compound & system & functional & remark & d_min(F-Si) at the F solute [Å] & d_min(F-Mo) at the F solute [Å] & QTAIM charge of the F solute [e] & Voronoi cell volume of the F solute [Å3] \\
\hline
F interstitial at the tetragonal-MoSi2(110)/Ru(0001) CSL interface & lowest-energy site, 1 solute per 1.24 nm², 7:19 coincidence of surface cells, 4.2° rotation, Ru strained 1.6% and 1.3% & r2SCAN & an idealized interface, with no sites tried inside the Ru & 1.71 & 2.09 & -0.97 & 11.2 \\